First-principles data

At the r2SCAN ΔSCF level, an In atom (neighbours O at 2.06, 2.18, 2.20, 2.20 and 2.31 Å; nearest metal Ga at 2.99 Å; 3.96 Å from the defect) at an O vacancy (charge +2; the missing O was bonded to 3 In and 1 Ga; nearest metals In at 2.3 Å, In at 2.3 Å, Ga at 2.5 Å, In at 2.9 Å and Ga at 3.6 Å) in a-In-Ga-O (cation ratio In:Ga = 1:2) (remark: not checked against measurements; a learned potential made the glass; includes a lasting rearrangement of the glass; without the cell's charged background, about 0.2 eV higher per unit of positive charge) shows a core-level In 3d binding-energy shift (relative to its element's mean in the defect-free film) of 0.41 eV.

At the r2SCAN ΔSCF level, the metal atom (of those within 4 Å) whose 1s level changes most at an O vacancy (charge +2) in a-In-Ga-O (cation ratio In:Ga = 1:5) (remark: not checked against measurements; a learned potential made the glass; without the cell's charged background, about 0.2 eV higher per unit of positive charge; some sites aren't minima in HSE06; most sites include a lasting rearrangement of the glass) shows a core-level In 3d binding-energy shift (relative to its element's mean in the defect-free film, mean over 6 sites where that is In) of 0.41 eV, a core-level In 3d binding-energy shift (relative to its element's mean in the defect-free film, lowest of 6 sites where that is In) of 0.10 eV and a core-level In 3d binding-energy shift (relative to its element's mean in the defect-free film, highest of 6 sites where that is In) of 0.64 eV.

According to HSE06 ΔSCF on r2SCAN geometries, the nearest metal to an H on metal at an O vacancy holding one H (charge -1; with two electrons trapped on metals) in amorphous InGaZnO_x (In/Ga/Zn molar ratio 5/1/3) (remark: not checked against measurements; a learned potential made the glass; without the cell's charged background, about 0.2 eV higher per unit of positive charge; most sites may ionize in a larger cell; most sites are probably less stable than at charge +1) has a core-level In 3d binding-energy shift (relative to its element's mean in the defect-free film, mean over 5 sites where that is In) of -0.18 eV, a core-level In 3d binding-energy shift (relative to its element's mean in the defect-free film, lowest of 5 sites where that is In) of -0.48 eV, a core-level In 3d binding-energy shift (relative to its element's mean in the defect-free film, highest of 5 sites where that is In) of 0.07 eV, a core-level Zn 2p binding-energy shift (relative to its element's mean in the defect-free film, mean over 10 sites where that is Zn) of -0.15 eV, a core-level Zn 2p binding-energy shift (relative to its element's mean in the defect-free film, lowest of 10 sites where that is Zn) of -0.65 eV and a core-level Zn 2p binding-energy shift (relative to its element's mean in the defect-free film, highest of 10 sites where that is Zn) of 0.72 eV.

According to HSE06 ΔSCF on r2SCAN geometries, a metal with a share of the trapped electrons at an O vacancy (charge 0) in a-In-Zn-O (cation ratio In:Zn = 5:1) (remark: not checked against measurements; a learned potential made the glass; most sites may ionize in a larger cell; some sites aren't minima in HSE06; some sites include a lasting rearrangement of the glass) has a core-level In 3d binding-energy shift (relative to its element's mean in the defect-free film, mean over 33 sites where that is In) of -0.28 eV, a core-level In 3d binding-energy shift (relative to its element's mean in the defect-free film, lowest of 33 sites where that is In) of -0.82 eV, a core-level In 3d binding-energy shift (relative to its element's mean in the defect-free film, highest of 33 sites where that is In) of 0.40 eV, a scatter (1σ) of the core-level In 3d binding-energy shift (over 33 sites where that is In) of 0.33 eV, a core-level In 3d binding-energy shift (relative to its element's mean in the defect-free film, mean over the 9 sites where it's bonded to 3 O) of -0.22 eV and a core-level In 3d binding-energy shift (relative to its element's mean in the defect-free film, mean over the 17 sites where it's bonded to 4 O) of -0.26 eV.

At the HSE06 ΔSCF on r2SCAN geometries level, an In atom (neighbours O at 2.19, 2.21, 2.21, 2.22 and 2.23 Å; H at 1.78 Å; nearest metal In at 3.11 Å; 1.78 Å from the defect) at an O vacancy with one H 3.6 Å away (charge -1; as H on metal; the missing O was bonded to 3 In and 1 Ga; the metals nearest to the vacant site are Ga at 1.3 Å, In at 1.7 Å, In at 2.6 Å, In at 2.6 Å and In at 3.7 Å) in a-In-Ga-O (cation ratio In:Ga = 3:1) (remark: not checked against measurements; a learned potential made the glass; metals trap two of the electrons, and in HSE06 such forms are almost never as stable as charge +1; without the cell's charged background, about 0.2 eV higher per unit of positive charge) shows a core-level In 3d binding-energy shift (relative to its element's mean in the defect-free film) of -0.06 eV.

According to PBEsol ΔSCF on HSE06 geometries, an In atom (bonded to 5 O at 2.07 to 2.26 Å and 1 Cl at 2.61 Å; bonded to the added Cl; 1.8 Å into the amorphous InGaZnO4 from the interface) at an O vacancy with added 2 Cl (charge 0; 1.9 Å into the amorphous InGaZnO4 from the interface) in a stack of amorphous SiO$_{2}$ on an amorphous InGaZnO$_{4}$ substrate (structural model 2) (remark: atoms' shifts narrowly missed their lab check; one small model of the interface; includes a wider rearrangement of the stack) has a core-level In 3d binding-energy shift (relative to the mean line inside the amorphous InGaZnO4 without the defect) of 0.64 eV, an initial-state part of the In 3d shift (relative to the mean line inside the amorphous InGaZnO4 without the defect) of 0.57 eV and a final-state (screening) part of the In 3d shift (relative to the mean line inside the amorphous InGaZnO4 without the defect) of 0.07 eV.

According to HSE06 ΔSCF on r2SCAN geometries, a metal with a share of the trapped electrons at interstitial H (charge -1; with two electrons trapped on metals) in amorphous InGaZnO_x (In/Ga/Zn molar ratio 1/3/2) (remark: not checked against measurements; a learned potential made the glass; without the cell's charged background, about 0.2 eV higher per unit of positive charge; some sites may ionize in a larger cell; some sites include a lasting rearrangement of the glass; most sites are probably less stable than at charge +1) has a core-level In 3d binding-energy shift (relative to its element's mean in the defect-free film, mean over 27 sites where that is In) of -0.51 eV, a core-level In 3d binding-energy shift (relative to its element's mean in the defect-free film, lowest of 27 sites where that is In) of -1.05 eV, a core-level In 3d binding-energy shift (relative to its element's mean in the defect-free film, highest of 27 sites where that is In) of 0.06 eV, a core-level In 3d binding-energy shift (relative to its element's mean in the defect-free film, mean over the 7 sites where it's bonded to 3 O) of -0.59 eV, a core-level In 3d binding-energy shift (relative to its element's mean in the defect-free film, mean over the 13 sites where it's bonded to 4 O) of -0.46 eV and a core-level In 3d binding-energy shift (relative to its element's mean in the defect-free film, mean over the 6 sites where it's bonded to 5 O) of -0.50 eV.

According to PBEsol ΔSCF on HSE06 geometries, an In atom (bonded to 5 O at 2.00 to 2.36 Å; 2.2 Å from the defect's centre; 0.2 Å into the amorphous Al2O3 from the interface) at an O vacancy (charge +2; 1.1 Å into the amorphous In3GaZn2O8 from the interface) in a stack of amorphous Al$_{2}$O$_{3}$/amorphous In$_{3}$GaZn$_{2}$O$_{8}$ heterostructure (remark: atoms' shifts narrowly missed their lab check; one small model of the interface; includes a wider rearrangement of the stack; includes this model's interface dipole) has a core-level In 3d binding-energy shift (relative to the mean line inside the amorphous In3GaZn2O8 without the defect) of 0.92 eV, an initial-state part of the In 3d shift (relative to the mean line inside the amorphous In3GaZn2O8 without the defect) of 0.80 eV and a final-state (screening) part of the In 3d shift (relative to the mean line inside the amorphous In3GaZn2O8 without the defect) of 0.12 eV.

According to HSE06 ΔSCF on r2SCAN geometries, an In atom (with a share of the trapped electrons; neighbours O at 2.17, 2.18, 2.19 and 2.20 Å; H at 2.41 Å; nearest metal Ga at 2.71 Å; 2.07 Å from the defect) at an O vacancy with one H 2.3 Å away (charge -1; as H on metal; the missing O was bonded to 3 In and 1 Ga; the metals nearest to the vacant site are Ga at 1.8 Å, In at 2.1 Å, In at 2.3 Å, In at 2.7 Å and Zn at 3.0 Å) in amorphous InGaZnO_x (In/Ga/Zn molar ratio 3/1/2) (remark: not checked against measurements; a learned potential made the glass; the structure isn't a minimum in HSE06; it may ionize in a larger cell; metals trap two of the electrons, and in HSE06 such forms are almost never as stable as charge +1; without the cell's charged background, about 0.2 eV higher per unit of positive charge) has a core-level In 3d binding-energy shift (relative to its element's mean in the defect-free film) of -1.09 eV.

According to r2SCAN ΔSCF, an In atom (neighbours O at 2.07, 2.09, 2.10, 2.18, 2.20 and 2.55 Å; nearest metal In at 3.01 Å; 2.95 Å from the defect) at interstitial H (charge +1; as a hydroxyl; nearest metals In at 2.4 Å, Zn at 2.6 Å, In at 2.6 Å, In at 2.9 Å and Ga at 3.0 Å) in amorphous InGaZnO_x (In/Ga/Zn molar ratio 3/1/1) (remark: not checked against measurements; a learned potential made the glass; without the cell's charged background, about 0.2 eV higher per unit of positive charge) has a core-level In 3d binding-energy shift (relative to its element's mean in the defect-free film) of -0.13 eV.

According to LAK ΔSCF on r2SCAN geometries, an In atom (with a share of the trapped electrons; neighbours O at 2.09, 2.14, 2.15 and 2.20 Å; nearest metal In at 2.77 Å; 5.42 Å from the defect) at interstitial H (charge -1; as a hydroxyl; nearest metals Ga at 2.5 Å, Ga at 2.5 Å, In at 2.6 Å, In at 2.7 Å and In at 2.8 Å) in amorphous InGaZnO_x (In/Ga/Zn molar ratio 4/1/1) (remark: not checked against measurements; a learned potential made the glass; the structure isn't a minimum in HSE06; metals trap two of the electrons, and in HSE06 such forms are almost never as stable as charge +1; without the cell's charged background, about 0.2 eV higher per unit of positive charge) has a core-level In 3d binding-energy shift (relative to its element's mean in the defect-free film) of -0.29 eV.

According to HSE06 ΔSCF on r2SCAN geometries, an In atom (with a share of the trapped electrons; neighbours O at 2.23, 2.23, 2.25 and 2.41 Å; nearest metal In at 2.98 Å; 1.84 Å from the defect) at an O vacancy holding one H (charge -1; as H on metal; the missing O was bonded to 3 In; nearest metals In at 1.7 Å, In at 1.8 Å, In at 2.2 Å, Zn at 3.1 Å and In at 3.2 Å) in amorphous InGaZnO$_{4}$ (remark: not checked against measurements; a learned potential made the glass; it may ionize in a larger cell; metals trap two of the electrons, and in HSE06 such forms are almost never as stable as charge +1; without the cell's charged background, about 0.2 eV higher per unit of positive charge) has a core-level In 3d binding-energy shift (relative to its element's mean in the defect-free film) of -0.63 eV.

According to LAK ΔSCF on r2SCAN geometries, the metal atom (of those within 4 Å) whose 1s level changes most at interstitial H (charge +1) in amorphous In-Ga-Zn oxide (In:Ga:Zn = 2:1:2) (remark: not checked against measurements; a learned potential made the glass; without the cell's charged background, about 0.2 eV higher per unit of positive charge; some sites include a lasting rearrangement of the glass) has a core-level In 3d binding-energy shift (relative to its element's mean in the defect-free film, mean over 12 sites where that is In) of 0.31 eV, a core-level In 3d binding-energy shift (relative to its element's mean in the defect-free film, lowest of 12 sites where that is In) of -0.10 eV, a core-level In 3d binding-energy shift (relative to its element's mean in the defect-free film, highest of 12 sites where that is In) of 0.67 eV, a core-level In 3d binding-energy shift (relative to its element's mean in the defect-free film, mean over the 6 sites where it's bonded to 5 O) of 0.38 eV and a core-level In 3d binding-energy shift (relative to its element's mean in the defect-free film, mean over the 5 sites where it's bonded to 6 O) of 0.16 eV.

According to LAK ΔSCF on r2SCAN geometries, an In atom (neighbours O at 2.07, 2.07, 2.13, 2.17 and 2.18 Å; nearest metal Ga at 3.14 Å; 2.66 Å from the defect) at interstitial H (charge +1; as a hydroxyl; nearest metals In at 2.7 Å, In at 2.7 Å, In at 2.8 Å, Ga at 3.0 Å and Ga at 3.4 Å) in a-In-Ga-O (cation ratio In:Ga = 1:1) (remark: not checked against measurements; a learned potential made the glass; without the cell's charged background, about 0.2 eV higher per unit of positive charge) has a core-level In 3d binding-energy shift (relative to its element's mean in the defect-free film) of 0.37 eV.

At the LAK ΔSCF on r2SCAN geometries level, an In atom (neighbours O at 2.10, 2.11, 2.12, 2.15 and 2.17 Å; nearest metal Zn at 3.09 Å; 2.48 Å from the defect) at an O vacancy (charge +2; the missing O was bonded to 3 In and 1 Zn; nearest metals In at 2.0 Å, Zn at 2.2 Å, In at 2.4 Å, In at 2.5 Å and In at 3.5 Å) in a-In-Zn-O (cation ratio In:Zn = 1:1) (remark: not checked against measurements; a learned potential made the glass; without the cell's charged background, about 0.2 eV higher per unit of positive charge) shows a core-level In 3d binding-energy shift (relative to its element's mean in the defect-free film) of 0.45 eV.

According to r2SCAN ΔSCF, an In atom (with a share of the trapped electrons; neighbours O at 2.11, 2.17 and 2.18 Å; nearest metal In at 2.99 Å; 1.66 Å from the defect) at an O vacancy (charge 0; the missing O was bonded to 4 In; nearest metals In at 1.7 Å, In at 2.4 Å, In at 2.5 Å, In at 2.8 Å and Zn at 3.7 Å) in a-In-Zn-O (cation ratio In:Zn = 2:1) (remark: not checked against measurements; a learned potential made the glass; includes a lasting rearrangement of the glass) has a core-level In 3d binding-energy shift (relative to its element's mean in the defect-free film) of -0.26 eV.

At the HSE06 ΔSCF on r2SCAN geometries level, an In atom (with a share of the trapped electrons; neighbours O at 2.11, 2.13, 2.14, 2.16 and 2.46 Å; nearest metal In at 2.96 Å; 2.21 Å from the defect) at an O vacancy with one H 2.0 Å away (charge -1; as H on metal; the missing O was bonded to 3 In and 1 Ga; the metals nearest to the vacant site are Ga at 1.8 Å, In at 1.8 Å, In at 2.2 Å, In at 2.4 Å and Ga at 3.8 Å) in amorphous InGaZnO_x (In/Ga/Zn molar ratio 3/2/1) (remark: not checked against measurements; a learned potential made the glass; it may ionize in a larger cell; metals trap two of the electrons, and in HSE06 such forms are almost never as stable as charge +1; without the cell's charged background, about 0.2 eV higher per unit of positive charge) shows a core-level In 3d binding-energy shift (relative to its element's mean in the defect-free film) of -0.51 eV.

At the PBEsol ΔSCF on r2SCAN geometries level, the In$_{\mathrm{Ga}}$-Hf$_{\mathrm{Ga}}$ associate in β-gallia (charge +1, on the Ga site with 6 O at 1.94 to 2.07 Å, atom: In with 6 O at 2.06 to 2.23 Å, part of the defect) (remark: such values missed their lab check, which had only other elements) shows a core-level In 3d binding-energy shift (relative to In on Ga's site at charge 0) of 0.41 eV.

At the HSE06 ΔSCF on r2SCAN geometries level, an In atom (neighbours O at 2.08, 2.12, 2.15 and 2.30 Å; H at 1.82 Å; nearest metal Ga at 3.18 Å; 1.82 Å from the defect) at an O vacancy holding two H (charge 0; as two H on metals; the missing O was bonded to 2 In and 2 Ga; nearest metals Ga at 2.2 Å, In at 2.3 Å, In at 2.4 Å, Ga at 2.5 Å and In at 3.4 Å) in amorphous InGaZnO_x (In/Ga/Zn molar ratio 2/3/1) (remark: not checked against measurements; a learned potential made the glass) shows a core-level In 3d binding-energy shift (relative to its element's mean in the defect-free film) of -0.15 eV.